Computed values

compound & space group & theory & result \\
\hline
PbBiMn2AlO8 & Cm & r2SCAN+rVV10 & ρ$_{calc}$ 6.98 g/cm3; formation energy ΔE$_{cp}$ relative to the most competing phases 38 meV/atom; cohesive energy 5.07 eV/atom \\
Na$_2$LiAl$_{13}$Te$_{20}$ & P1 & r2SCAN & ρ$_{calc}$ 4.20 g/cm3; formation energy ΔE$_{cp}$ relative to the most competing phases 31 meV/atom; cohesive energy 3.29 eV/atom \\
SrCaYTaO$_6$ & P$\bar{1}$ & r2SCAN & ρ$_{calc}$ 6.02 g/cm3; formation energy ΔE$_{cp}$ relative to the most competing phases 11 meV/atom; cohesive energy 6.76 eV/atom \\
B13C3N12 & P-3m1 & r2SCAN & ρ$_{calc}$ 2.17 g/cm3; formation energy ΔE$_{cp}$ relative to the most competing phases 38 meV/atom; cohesive energy 6.89 eV/atom \\
Ba7Sr6Hg(O2)14 & P-1 & r2SCAN & ρ$_{calc}$ 5.36 g/cm3; cohesive energy 4.43 eV/atom \\
MgFe$_2$O$_3$ & C2/c & r2SCAN+U & ρ$_{calc}$ 5.11 g/cm3; formation energy ΔE$_{cp}$ relative to the most competing phases 18 meV/atom \\
Pb$_2$GeO$_4$ & P4$_2$/mbc & r2SCAN & ρ$_{calc}$ 8.40 g/cm3; formation energy ΔE$_{cp}$ relative to the most competing phases 43 meV/atom; cohesive energy 4.48 eV/atom \\
CsNi6Pd9S2 & P-3 & r2SCAN & ρ$_{calc}$ 8.13 g/cm3; cohesive energy 4.10 eV/atom; D(E$_F$) 0.549 per eV per atom \\
Pd$_3$AsSe$_2$S$_3$ & P2$_1$2$_1$2$_1$ & r2SCAN & ρ$_{calc}$ 6.17 g/cm3; formation energy ΔE$_{cp}$ relative to the most competing phases 46 meV/atom; cohesive energy 3.55 eV/atom; D(E$_F$) 0.23 per eV per atom \\
MgSe$_2$ & Pnnm & r2SCAN & ρ$_{calc}$ 4.36 g/cm3; formation energy ΔE$_{cp}$ relative to the most competing phases 40 meV/atom; cohesive energy 3.21 eV/atom \\
Bi$_{14}$O$_{16}$(SO$_2$)(SO$_4$)$_4$ & C2 & r2SCAN+rVV10 & ρ$_{calc}$ 7.67 g/cm3; formation energy ΔE$_{cp}$ relative to the most competing phases 41 meV/atom; cohesive energy 4.24 eV/atom \\
Pd4AgTl3 & P4/mmm & r2SCAN & ρ$_{calc}$ 13.15 g/cm3; cohesive energy 3.34 eV/atom; D(E$_F$) 0.39 per eV per atom \\
LaB$_2$C$_2$ & P4/mbm & r2SCAN & ρ$_{calc}$ 5.27 g/cm3; formation energy ΔE$_{cp}$ relative to the most competing phases -87 meV/atom; cohesive energy 6.83 eV/atom; D(E$_F$) 0.18 per eV per atom \\
Mo$_2$N$_3$ & P6$_3$/mcm & r2SCAN & ρ$_{calc}$ 7.06 g/cm3; formation energy ΔE$_{cp}$ relative to the most competing phases 153 meV/atom; cohesive energy 5.49 eV/atom; D(E$_F$) 0.15 per eV per atom \\
HfCu2 & I4/mmm & r2SCAN & ρ$_{calc}$ 11.45 g/cm3; formation energy ΔE$_{cp}$ relative to the most competing phases 59 meV/atom; cohesive energy 4.86 eV/atom; D(E$_F$) 0.46 per eV per atom \\
Pt$_2$HfS$_4$ & C2/m & r2SCAN+rVV10 & ρ$_{calc}$ 7.62 g/cm3; cohesive energy 5.36 eV/atom \\
ordered CdIn$_{0.5}$Ga$_{0.5}$GeN$_3$ & P1 & r2SCAN & ρ$_{calc}$ 6.71 g/cm3; cohesive energy 3.84 eV/atom \\
LiIn5Se8 & R-3m & r2SCAN & ρ$_{calc}$ 5.56 g/cm3; formation energy ΔE$_{cp}$ relative to the most competing phases 28 meV/atom; cohesive energy 3.18 eV/atom \\
Cu3S2 & P-421m & r2SCAN & ρ$_{calc}$ 5.53 g/cm3; formation energy ΔE$_{cp}$ relative to the most competing phases -14 meV/atom; cohesive energy 3.79 eV/atom; D(E$_F$) 0.66 per eV per atom \\
Sc6WO12 & R-3 & r2SCAN & ρ$_{calc}$ 4.98 g/cm3; formation energy ΔE$_{cp}$ relative to the most competing phases -10 meV/atom; cohesive energy 7.05 eV/atom \\
InNbMoO7 & P21/m & r2SCAN+rVV10 & ρ$_{calc}$ 5.25 g/cm3; cohesive energy 5.82 eV/atom \\
TlTi$_6$O$_4$N$_4$ & P2$_1$/m & r2SCAN & ρ$_{calc}$ 5.70 g/cm3; formation energy ΔE$_{cp}$ relative to the most competing phases 64 meV/atom; cohesive energy 6.35 eV/atom; D(E$_F$) 0.34 per eV per atom \\
L12 VCo$_3$ & - & r2SCAN & ρ$_{calc}$ 8.73 g/cm3; formation energy ΔE$_{cp}$ relative to the most competing phases 42 meV/atom; cohesive energy 4.75 eV/atom; D(E$_F$) 0.66 per eV per atom \\
CdB2O4 & P63 & r2SCAN & ρ$_{calc}$ 5.38 g/cm3; formation energy ΔE$_{cp}$ relative to the most competing phases 6 meV/atom; cohesive energy 5.80 eV/atom \\
Mg$_2$Hf$_2$C & P$\bar{3}$m1 & r2SCAN & ρ$_{calc}$ 7.26 g/cm3; formation energy ΔE$_{cp}$ relative to the most competing phases 12 meV/atom; cohesive energy 5.24 eV/atom; D(E$_F$) 0.42 per eV per atom \\
BaNb$_3$Te$_3$ & P2$_1$/m & r2SCAN+rVV10 & ρ$_{calc}$ 6.85 g/cm3; formation energy ΔE$_{cp}$ relative to the most competing phases -13 meV/atom; cohesive energy 5.17 eV/atom; D(E$_F$) 0.36 per eV per atom \\
LiSrYMg$_3$N$_4$ & P2$_1$/m & r2SCAN & ρ$_{calc}$ 3.92 g/cm3; formation energy ΔE$_{cp}$ relative to the most competing phases 37 meV/atom; cohesive energy 4.20 eV/atom \\
CuBe$_2$AlS$_4$ & I$\bar{4}$ & r2SCAN & ρ$_{calc}$ 3.02 g/cm3; formation energy ΔE$_{cp}$ relative to the most competing phases 17 meV/atom; cohesive energy 4.44 eV/atom \\
ordered TiGa$_{0.5}$Al$_{0.5}$ & Fm$\bar{3}$m & r2SCAN & ρ$_{calc}$ 5.07 g/cm3; formation energy ΔE$_{cp}$ relative to the most competing phases 183 meV/atom; cohesive energy 4.26 eV/atom; D(E$_F$) 1.08 per eV per atom \\
VRh$_4$Zn$_5$ & Cmmm & r2SCAN & ρ$_{calc}$ 9.82 g/cm3; formation energy ΔE$_{cp}$ relative to the most competing phases 27 meV/atom; cohesive energy 3.83 eV/atom; D(E$_F$) 0.26 per eV per atom \\
LiSr$_3$AlAs$_2$Se$_2$ & P2/m & r2SCAN+rVV10 & ρ$_{calc}$ 4.29 g/cm3; formation energy ΔE$_{cp}$ relative to the most competing phases 7 meV/atom; cohesive energy 4.16 eV/atom \\
Pt2SbTe & Pmmn & r2SCAN & ρ$_{calc}$ 12.34 g/cm3; formation energy ΔE$_{cp}$ relative to the most competing phases 100 meV/atom; cohesive energy 4.36 eV/atom; D(E$_F$) 0.56 per eV per atom \\